Calculated properties

transition-state theory on r2SCAN+rVV10 with PBEsol's prefactor run on a single Cu adatom on Rh(111) with a quarter monolayer of N (remark: not checked against measurements; the slab's magnetism may be an artefact; the added element's arrangement is assumed) finished: rate per path of hopping in the easiest direction (25 °C) = 1.4e+08 s⁻¹, rate per path of hopping in the easiest direction (100 °C) = 1e+09 s⁻¹, rate per path of hopping in the easiest direction (250 °C) = 9.9e+09 s⁻¹, rate per path of hopping in the easiest direction (400 °C) = 3.5e+10 s⁻¹
B2GP-PLYP-D3(BJ)//ωB97X-D3(BJ) run on gaseous PtF2⁺, quartet, cation of: platinum difluoride (remark: the doublet is spin-contaminated, so the true gap may differ much) finished: electronic energy of the doublet relative to the quartet = 0.33 eV
unimolecular rate theory on ωB97M(2)//PBE0-D3(BJ) run on gaseous HfCl4, partial pressure 10 Pa in 100 Pa of N2 (remark: the same calculation in ωB97M-V missed its lab check on main-group rates) finished: log10 of an upper bound on the total one-step unimolecular decomposition rate in s⁻¹ (100 °C) = -52.9, log10 of an upper bound on the total one-step unimolecular decomposition rate in s⁻¹ (200 °C) = -38.2, log10 of an upper bound on the total one-step unimolecular decomposition rate in s⁻¹ (300 °C) = -28.6, log10 of an upper bound on the total one-step unimolecular decomposition rate in s⁻¹ (400 °C) = -22.1
RPBE on r2SCAN geometries run on an extra Cu atom in amorphous Ru70Ta30, relaxed from the largest voids, mean over sites (remark: not checked against measurements; a learned potential made the glass) finished: solution energy (against bulk Cu) = 0.39 eV, solution energy at the easiest hop's saddle (against bulk Cu) = 1.68 eV